Calculated properties

formula  symmetry  case  theory  remark  result
Cu2SnSSe2  Cmc21  (110) surface, 17.6 Å film  r2SCAN+D3(BJ)-ATM  -  E_vac − E_VBM 5.17 eV
AlFe₈  I4/mmm, no. 139  Pt(Fe) (next to 1 Al and 13 Fe), 1 in 24  r2SCAN  -  D(E) averaged from about 0.4 eV below to about 0.4 eV above E_F 0.668 states/eV per atom; spin polarization P close to the Fermi level -48.07 %; net magnetic moment of the simulation cell (spin only) 59.55 μ_B; highest spin moment of any atom 2.790 μ_B
Pd₂P(111) surface  Fm3̄m, no. 225  16.3 Å film  AM05  doubtful: it includes the strain energy of another functional's geometry  E_surf 0.90 J m⁻²
PtPdCaGe₂  Cmme, no. 67  In(Ge) (5-fold site), 1 in 12  PBEsol  -  D(E) averaged from about 0.4 eV below to about 0.4 eV above E_F 0.471 states/eV per atom
Rb2Te5  C2/m  (001) surface, 10.2 Å film  vdW-DF2  -  calculated E_gap 0.59 eV
ordered Rb₀.₄Na₀.₆Br  C2/m, no. 12  -  r2SCAN+D3(BJ)-ATM  -  calculated E_gap 4.70 eV
RhNi4  I4/m  -  PBEsol  -  polycrystalline shear wave velocity 3.296 km/s; Debye temperature (elastic) 490.8 K
WRu2Ga  P4/mmm  (110) surface, 4.2 Å film  r2SCAN+SOC  -  work function 4.91 eV
NiScLaS₃(010) surface  P2₁/m, no. 11  3.7 Å film  r2SCAN  -  E_vac − E_VBM 4.15 eV
indium monoantimonide (InSb)  P3m1, no. 156  Mo(In), 1 in 18  PET-OMat-S+D3(BJ) (machine-learned potential)  -  energy of substitution 2.87 eV
AuCuIn2Sn4  P3m1  -  HSEsol  -  D(E) averaged from about 0.4 eV below to about 0.4 eV above E_F 0.416 states/eV per atom
TiP2S6  R3  neutral Li interstitial, 36-atom cell  LDA  -  net magnetic moment of the simulation cell (spin only) 0.955 μ_B; highest spin moment of any atom 0.232 μ_B
TaIr3  R-3m  -  SevenNet-0 (machine-learned potential)  -  elastic stiffness constant C44 46.33 GPa; Poisson's ratio (Hill) 0.422; polycrystalline P-wave velocity 4.334 km/s; polycrystalline shear wave velocity 1.590 km/s; Debye temperature (elastic) 217.2 K
Mn2TiS4  Cm  -  PET-OMat-S (machine-learned potential)  without LO-TO splitting  ω_max(Γ) 392 cm^-1
HgCd₂O₃(010) surface  Imm2, no. 44  21.7 Å film  PBEsol  doubtful: the gap is so narrow that the bands may be crossed or inverted  calculated minimum direct band gap 0.028 eV
Cu₄MnSc₅(110) surface  P4/mmm, no. 123  4.5 Å film  LDA  doubtful  net spin moment 0.27 μB per atom
Pt2Pd7  P-62m  (10-10) surface, 19.7 Å film  HSE06  -  work function 5.49 eV
Bi₄Sb₂Se₄S₂Te₃  P1̄, no. 2  -  vdW-DF-C09  -  calculated E_gap 0.81 eV
Ca3Sn  P63/m  (10-11) surface, 12.4 Å film  r2SCAN  -  D(E) averaged from about 0.2 eV below to about 0.2 eV above E_F 0.544 states/eV per atom
Ti₃HfGe₂Si₆  C2, no. 5  Sb(Ge) (10-fold site), 1 in 6  LDA  doubtful: it includes the strain energy of another functional's geometry  energy of substitution 0.85 eV
Sc8SnSiGe2S4  C2/m  -  PBEsol  -  D(E) averaged from about 0.4 eV below to about 0.4 eV above E_F 0.407 states/eV per atom; mixing energy relative to Sc₄SnGeS₂ and Sc₄SiGeS₂ in the P2/m structure 9.385 meV atom⁻¹
Ni₂Co₃Ru₂  Cm, no. 8  -  PBEsol  -  a 7.935 Å; cell parameter along the b axis 3.551 Å; cell length c 5.615 Å; density ρ 10.53 g/cc; mean distance to the closest neighbouring atom 2.471 Å; β angle of the conventional unit cell 98.16 degrees
ZnAu₄Ge(010) surface  Fddd, no. 70  4.5 Å film  vdW-DF2  -  work function 5.19 eV
C2Sn5Pb  Pmm2  -  rev-vdW-DF2  -  D(E) averaged from about 0.4 eV below to about 0.4 eV above E_F 0.375 states/eV per atom
ZnLi₄N₂(112̄0) surface  R3̄m, no. 166  9.0 Å film  rSCAN  -  CBM depth below vacuum 2.57 eV
B4P3Sb  Amm2  neutral Sb interstitial, 64-atom cell  PBEsol  doubtful: the moment doesn't fit the electron count, so bands are partly filled on this k-mesh  calculated width of the largest electronic gap close to E_F 0.367 eV; calculated electronic gap between occupied and empty levels 0.000 eV
AlCrLa₃S₇  P6₃, no. 173  -  HSE06  -  calculated electronic gap between occupied and empty levels 1.805 eV; highest spin moment of any atom 3.597 μ_B
ReK₃C₄N₄O₂  P1̄, no. 2  N(C)× (site 1 of 2), 28-atom cell  r2SCAN+rVV10  -  net magnetic moment of the simulation cell (spin only) 1 μ_B
CaAuInGa  C2/m  (100) surface, 15.6 Å film  PBEsol  -  work function 3.20 eV
PbNa₂I₄  Cmmm, no. 65  Sn(Pb), 25% Sn  HSE12s  -  calculated width of the largest electronic gap close to E_F 3.097 eV; calculated electronic gap between occupied and empty levels 3.097 eV
InTi₂Hf  P4/mmm, no. 123  -  r2SCAN  -  a 4.265 Å; cell length c 4.209 Å; density ρ 8.440 g/cc; mean distance to the closest neighbouring atom 2.996 Å; average distance from Ti to its 12 nearest neighbors 3.002 Å
ordered In₀.₈₇₅Al₀.₁₂₅P  Fmm2, no. 42  Oᵢ×, 32-atom cell  HSE06  -  calculated width of the largest electronic gap close to E_F 1.698 eV; calculated electronic gap between occupied and empty levels 1.698 eV